* Al3 Hf5 N1 in P6_3/mcm: r²SCAN width of the hyperbolic region 0.00 eV, interband ε2 averaged over 800–2500 nm 30
* Cu5 S2 Se1 in I4/mmm: r2SCAN+rVV10 width of the hyperbolic region 0.24 eV, interband ε2 averaged over 800–2500 nm 4.1